With vdW-DF3-opt2, we obtain for Sr2Te in R-3m an energy barrier for interlayer sliding of 3.31 meV/Å² and an interlayer sliding barrier (at the harder gap if there are two) of 3.31 meV/Å².

With r2SCAN, we obtain for Dy2Pt3Si5 in Ibam, no. 72 an atomic volume of 16.9 Å^3/atom.

Calculations on IrO5Sr2(102) surface in Pnma, no. 62 with r2SCAN yield a surface energy of 0.87 J m⁻².

With r2SCAN, we obtain for AlNiTa4(310) surface in P4/mcc, no. 124 (spin-paired calculation) a work function φ of 4.23 eV.

With r2SCAN+rVV10, we obtain for GaMnNi2 in I4/mmm, no. 139 a net magnetic moment μ of 1.18 μB per atom. Experimentally, GaMnNi2 (phase not stated) has a saturation moment per atom of 1.04 μB (ground-state moment).

Calculations on B2O6Pb3 in P-1, no. 2 with r2SCAN+rVV10 yield a net magnetic moment μ of 0.00 μB per atom.

Calculations on Ga2PdTb(010) surface in Cmcm, no. 63 with r2SCAN yield a surface energy of 1.21 J m⁻².

With the study of doping limits (r2SCAN, against HSE06's band edges), we obtain for AlO4Sb in Cmmm, no. 65 an n-type doping limit below the conduction band minimum of 0.26 eV and a p-type Fermi level limit above Ev of 1.48 eV.

Calculations on NiP8W in P-31c, no. 163 with r2SCAN yield a modulus of elasticity in shear of 116 GPa and a Young's modulus of elasticity of 278 GPa.

Calculations on CdIn2GeAs4 in I-4 with r2SCAN+rVV10 yield an incompressibility of 61 GPa.

With r2SCAN, we obtain for B2CCe(01-12) surface in R-3m, no. 166 a surface energy of 1.52 J m⁻².

With r2SCAN, we obtain for Sr2Rh4SnSb3 in P-4m2 a calculated density of 8.07 g cm⁻³, an energy relative to competing phases of -4 meV per atom, an energy of cohesion of 4.40 eV/atom and a total density of states (TDOS) at EF of 0.55 per eV per atom.

Calculations on B8F32Ga7Mn in P1, no. 1 with r2SCAN (remark: the magnetic order is undecided) yield a maximum local magnetic moment of 4.34 μB, a saturation magnetization of 0.10 T and an E(lowest non-FM order) − E(FM) of 0.0 meV per magnetic atom.

With r2SCAN, we obtain for Ag2CdSe2SnTe2 in Fmm2, no. 42 a calculated density of 5.78 g cm⁻³, an energy relative to competing phases of 22 meV per atom, an energy of cohesion of 2.79 eV/atom and a total density of states (TDOS) at EF of 0.00 per eV per atom.

With r2SCAN+rVV10, we obtain for O4SnZr(110) surface in P2/c, no. 13 a surface energy of 1.63 J m⁻².

With r2SCAN, we obtain for RhSmZn in Pnma, no. 62 (remark: 4f moments left out) a net magnetic moment μ of 0.00 μB per atom.